| Formula | Symmetry | Case | Method | Remark | Result |
|---|---|---|---|---|---|
| hexagonal Ca₂La₃Sn₃ | P6₃/mcm | Hᵢ⁰ center, 32-atom cell | r2SCAN+rVV10 | - | density of states within about 0.4 eV of the Fermi level 0.393 states/eV per atom |
| Co4Pd3Pt3Ni2 | P1 | - | SevenNet-l3i5 (machine-learned potential) | - | shear modulus (Hill average) 64.62 GPa; Young's modulus (Hill average) 175.0 GPa; highest zone-centre vibration of the computed cell 282.2 cm⁻¹; Poisson's ratio (Hill average) 0.354; longitudinal speed of sound in a polycrystal 4.695 km/s; transverse speed of sound in a polycrystal 2.231 km/s |
| rhombohedral CsMgH₃ | R-3m | Na_{Mg} center (site 1 of 2), 8.33% Na | HSE06 hybrid DFT | doubtful | net spin moment of the cell 1 μB |
| cubic V₃Cu | Pm-3n | Va_{V}⁰ center, 32-atom cell | DFT (PBEsol) | - | density of states within about 0.4 eV of the Fermi level 1.304 states/eV per atom; net spin moment of the cell 0.000 μB; largest spin moment on one atom 0.000 μB |